Simulation summary

Crystal, Symmetry, Case, Method, Remark, Result
SiBi4Te7, "P-3m1, #164", -, GFN1-xTB (tight binding), without LO-TO splitting, highest Γ-point phonon frequency 240 cm^-1
Au2Pt7, P-31m, on the lattice of Ru2Pt7, MACE-MPA-0 (machine-learned potential), -, elastic constant C44 57.96 GPa; Poisson's ratio from the Hill-averaged bulk and shear moduli 0.395; longitudinal sound velocity vl (polycrystalline) 4.271 km/s; polycrystalline shear wave velocity 1.777 km/s; elastic-constant Debye temperature TD 241.7 K
WY6O12, "R-3, #148", -, HSE06+BSE, -, binding energy Eb of the lowest-energy direct exciton 1.058 eV; reflectance at 589 nm 13.60 %; refractive index n (λ = 589 nm) 2.168
VHfSb, "I4/mmm, #139", "(110) biaxial strain, ε = +0.5%", vdW-DF-cx, -, computed electronic band gap 0.0 eV